compound	symmetry	system	theory	remark	result
Sr2HfTe4	Pbam	(0 1 0) facet, 13.1 Å film	PBEsol	-	computed band gap 0.65 eV
Nb3V5	Cmmm	(100) surface, 7.8 Å film	PBEsol	-	surface energy 2.60 J/m2
RuCu2Al3	P4/mmm	(1 1 0) facet, 12.8 Å film	BEEF-vdW	-	work function 4.83 eV
Sc2NbSi2	P4/mbm	W-for-Nb substitution (WNb), 1 in 6	r²SCAN	-	density of states within about 0.4 eV of the Fermi level 0.720 states/eV per atom
GdAgSi	P-62m	-	SevenNet-0 (machine-learned potential)	-	volume 20.7 Å³/atom
Hf2TiNbSi8	Pm	neutral Hf antisite on the Si site (HfSi) (site 1 of 8), 24-atom cell	r²SCAN	-	mean outward shift of the defect site's first shell of neighbours 0.052 Å; largest shift of a host atom 0.258 Å
KHgC2N2I	Cmcm	neutral I-site vacancy (VI), 28-atom cell, from the pure elements	LDA	doubtful: it includes the strain energy of another functional's geometry	formation energy 3.05 eV
MgHfPtZn	F-43m	neutral Hf antisite on the Mg site (HfMg), 32-atom cell	SG4	-	density of states within about 0.4 eV of the Fermi level 0.372 states/eV per atom
In2Ga2PAs3	Cmm2	Zn-for-In substitution (ZnIn), 1 in 8	HSE06	-	computed widest gap near the Fermi level 0.880 eV; computed gap between filled and empty levels 0.000 eV
Ni5Ge	Cmme	(1 1 0) facet, 6.0 Å film	PBEsol	-	magnetic moment 0.24 μB/atom
Sc5MoN6	C2/m	-	HSE12s	-	computed band gap 0.00 eV
RbCdInBr6	P312	-	MGGAC	doubtful	hole mass (harmonic mean over directions) 2.589 m_e
Ni2Si	Fm-3m	(111) surface, 9.1 Å film	r²SCAN	-	surface energy 1.55 J/m2
RuN2	Pnnm	(0 0 1) facet, 6.7 Å film	HSE06	-	work function 3.64 eV
Nb5Si3	P6_3/mcm	Sc-for-Nb substitution (ScNb) (8-fold site), 1 in 20	r²SCAN	-	density of states within about 0.4 eV of the Fermi level 0.701 states/eV per atom
ZnGa2SSe3	P1	Au-for-Zn substitution (AuZn), 1 in 5	r²SCAN-L	doubtful: it includes the strain energy of another functional's geometry	substitution energy 2.46 eV
YRhZn	-	(10-10) slab, about 12 Å thick (on the ordered crystal's own axes), with Ir for the outermost Rh	BEEF-vdW	-	work function 3.32 eV
Mg2Cd2Se3Te	R3m	(11-20) facet, 4.3 Å film	HSE06	-	computed band gap 3.33 eV
Nb8Fe	Fmmm	(001) surface, 13.6 Å film	MEAM (force field)	-	surface energy 2.27 J/m2
Pb6STe2Se3	C2/m	-	MACE-MPA-0 (machine-learned potential)	-	transverse speed of sound in a polycrystal 1.663 km/s; elastic Debye temperature 174.8 K
LiCu2TaSe2S2	P2	-	r²SCAN	-	volume 24.1 Å³/atom
Nb2CrFe3	P6_3/mmc	-	MACE-MPA-0 (machine-learned potential)	-	shear modulus (Hill average) 55.60 GPa; Young's modulus (Hill average) 150.0 GPa; elastic constant C11 236.8 GPa; elastic constant C12 129.7 GPa; elastic constant C13 117.6 GPa; elastic constant C33 290.2 GPa
Ti4AlSiN2	P-6m2	(11-20) facet, 4.4 Å film	HSE12s	-	computed band gap 0.00 eV
Zr3Nb2CN4	Cm	-	LDA	-	density of states within about 0.4 eV of the Fermi level 0.351 states/eV per atom